First-principles data

Task: estimate the an optimally tuned hybrid with spin-orbit coupling result for α-NbO(PO4).
Answer: calculated band-gap energy 5.7 eV

Task: estimate the r2SCAN+DMFT at 600 K with a fixed double counting, paramagnetic, with an assumed rate for phonons result for CrB-type MnB.
Answer: Seebeck coefficient S of the paramagnetic phase at T = 600 K from DMFT 5 μV K⁻¹

Q: What does r2SCANh give for As4 Si1 Sn1 Zn2 (space group No. 82)?
A: The mean atomic volume is 23 Å³/atom.

Task: estimate the r2SCAN+rVV10 result for pyrite-type PdSb2.
Answer: plasma frequency ωp along a 2.85 eV, plasma frequency for light polarized along b 2.85 eV, plasma energy along the c direction 2.85 eV and largest principal value of the plasma frequency tensor 2.85 eV

Q: What does DFT-r2SCAN give for Mo1 N2 Zr1 (space group No. 194)?
A: The mass per unit volume is 8.20 g cm⁻³, the formation energy ΔEcp relative to the most competing phases is 343 meV/atom, the E_coh per atom is 6.16 eV per atom and the Fermi-level density of states is 0.26 per eV per atom.

Task: estimate the the Bethe-Salpeter equation for an X-ray absorption spectrum (on r2SCAN's bands) result for Cl3 F1 Pd1 Rb2 (space group No. 38).
Answer: F K-edge XANES first-peak cross section (BSE) 1.18 Mb

Q: What does r2SCAN+U with independent particles and HSE06's gap, where absorption reaches 1 per μm give for Ni2InNbO6 (space group R3) (gap: HSE06, wavelength: 589, thickness: 500) (remark: by direct transitions alone, 0.40 eV above the indirect gap)?
A: The optical absorption edge taken at α = 1 μm⁻¹ is 4.31 eV.

Task: estimate the DFT-r2SCAN result for Dy1 K1 Te2 (space group No. 166).
Answer: shear modulus G 20 GPa and elastic modulus 49 GPa

Task: estimate the DFT-HSE06 result for Cd1 O6 Sb2 (space group No. 162).
Answer: enthalpy of formation -1.4 eV per atom

Task: estimate the Meep, on r2SCAN result for MnAl2Si (space group P42/mnm) (gap: own, wavelength: 365, period: 100, width: 30, height: 250) (remark: a lower bound).
Answer: extinction ratio of the wire grid at 365 nm 66.2 dB

Task: estimate the DFT-r2SCAN result for the (011) facet of Ba4 Cl5 Sb1 (space group No. 71).
Answer: valence band maximum below the vacuum level 4.1 eV

Q: What does Meep, on r2SCAN give for Cu2 Mn1 Te3 (space group No. 44)?
A: The extinction ratio of the wire grid at 248 nm is 47.1 dB and the wire-grid transmission for the passed polarisation at 248 nm is 41 %.

Q: What does r2SCAN, from the optical spectrum give for TiTa2Nb2 (space group C2/m)?
A: The Drude plasma frequency is 5.80 eV.

Q: What does r2SCAN+rVV10 with the gap of HSE06, with independent particles give for As1 K2 Te3 (space group No. 14)?
A: The extinction coefficient k of the film at 193 nm is 1.64 and the film RI at 193 nm is 1.85.

Task: estimate the r2SCAN+rVV10 result for ZnAlBS4 (space group I-4).
Answer: lattice thermal conductivity along the a axis at room temperature from the Boltzmann transport equation with r2SCAN 13.35 W m-1 K-1, κ_lat,b (300 K, BTE, r2SCAN) 13.35 W m-1 K-1, lattice thermal conductivity along the c axis at room temperature (BTE, r2SCAN) 16.77 W m-1 K-1, r2SCAN BTE mean free path Λ50 at 50% thermal conductivity accumulation at room temperature 195.5 nm, lattice contribution to the thermal conductivity at room temperature (directional average, single isotope per element, r2SCAN + BTE) 14.86 W m-1 K-1 and four-phonon (4ph) share of scattering among the phonons responsible for heat transport at room temperature from the Peierls–Boltzmann equation in r2SCAN 4.7 %

Task: estimate the DFT-r2SCAN result for the (01-12) facet of C3 Ga2 Ta5 (space group No. 166).
Answer: work function Φ 3.9 eV

Task: estimate the DFT-HSE06 result for F8 Fe3 Li2 (space group No. 2).
Answer: mean atomic volume 11 Å³/atom

Task: estimate the DFT-HSE06 result for Mo1 O6 Rb1 Sb1 (space group No. 46).
Answer: BTE-calculated κ_latt in the direction of easiest heat flow at room temperature (DFT-HSE06) 2.94 W m-1 K-1

Q: What does DFT-r2SCAN give for As4 K2 Si1 Zn3 (space group No. 72)?
A: The compression modulus is 33 GPa.

Q: What does DFT-HSE06 give for Ba1 F8 Y2 (space group No. 12) (temperature: 300)?
A: The BTE-calculated κ_latt in the direction of easiest heat flow at room temperature (DFT-HSE06) is 2.81 W m-1 K-1, the directionally averaged lattice thermal conductivity κL of the isotopically pure crystal at room temperature from the HSE06 phonon BTE is 2.33 W m-1 K-1, the fraction of the scattering of heat-carrying phonons arising from four-phonon (4ph) processes in an HSE06 Boltzmann transport calculation at room temperature is 12.0 %, the HSE06 BTE mean free path Λ50 at 50% thermal conductivity accumulation at room temperature is 5.2 nm, the lattice contribution to the a-axis thermal conductivity at room temperature (HSE06 + BTE) is 2.52 W m-1 K-1 and the lattice thermal conductivity along the b axis at room temperature from the Boltzmann transport equation with HSE06 is 2.01 W m-1 K-1.
Experiment gives Ba1 F8 Y2 (C2/m) a thermal conductivity of 3.5 W/(m K) (monoclinic, 300 K).

Task: estimate the DFT-r2SCAN result for the (11-23) facet of Cu2 Mg1 (space group No. 194).
Answer: surface energy per unit area 1.4 J m-2

Task: estimate the r2SCAN+rVV10 result for the (20-1) surface of CaGa6Te10 (space group C2) (remark: may be polar).
Answer: surface energy per unit area 0.4 J m-2

Task: estimate the r2SCAN+rVV10 result for S6 Sn5 (space group No. 12).
Answer: mean atomic volume 26 Å³/atom

Task: estimate the r2SCAN, from the optical spectrum result for Ga3 Pu2 Zn1 (space group No. 194).
Answer: Drude plasma frequency 3.70 eV